Simulation summary

formula & symmetry & case & method & remark & work function [eV] & measured \\
\hline
ordered Hf0.4Zr0.6N(100) surface & C2/m & t_film = 13.9 Å & r2SCAN+SOC & - & 3.9 & - \\
CoB & Pnma & (001) surface, 3.9 Å film & DFT-LDA & - & 5.5 & - \\
Si2 Sr1 Zn2(010) surface & Imm2 & t_film = 6.6 Å & DFT-LDA & - & 4.0 & - \\
As1 Fe2 S2 Sb1(010) surface & P-1 & t_film = 10.8 Å & DFT (PBEsol) & doubtful & 4.6 & - \\
Al5 Cu3 Ru2(110) surface & C2/m & t_film = 11.9 Å & DFT (PBEsol) & - & 4.6 & - \\
Co1 O1 Pd1 Se1(11-20) surface & R3m & t_film = 4.8 Å & DFT (PBE) & - & 5.0 & - \\
rocksalt niobium monocarbide(001) surface & - & t_film = 6.7 Å & DFT (PBE) & - & 3.5 & NbC (Fm-3m): work function = 4.02 eV (298 K) \\
S8 Ta1 W3 & Cm & sheet, 2-layer stack & r2SCAN+rVV10 & - & 5.9 & - \\
hexagonal Pd2Ge(10-10) surface & - & t_film = 11.6 Å & DFT (PBEsol) & - & 4.8 & - \\
Ge4 Mn1 Nb1 & - & (100) film, film thickness ca. 8 Å, Miller indices {001} in the underlying tetragonal lattice, Si substitution at the outermost Ge positions & DFT (r2SCAN) & doubtful & 4.6 & - \\
Cu1 O2 Sn1 & P4mm & sheet, 1L & DFT-LDA & doubtful & 5.2 & - \\
half-Heusler ZrPdSn(110) surface & - & t_film = 8.9 Å & DFT (PBEsol) & - & 4.0 & - \\
Ge2 Pd1 Pt1(100) surface & Pmn21 & t_film = 3.6 Å & DFT (PBE) & - & 4.8 & - \\
zirconium mononitride (ZrN) & P63/mmc & (10-10) slab, t_film = 5.5 Å & DFT (PBEsol) & - & 3.5 & ZrN (Fm-3m): work function = 3.9 eV \\
ordered NiGe0.5Si0.5(010) surface & Pmc21 & t_film = 11.3 Å & DFT (PBEsol) & - & 4.4 & - \\
Cd1 Hf4 Pd1(100) surface & C2/m & t_film = 11.8 Å & DFT (r2SCAN) & - & 4.0 & - \\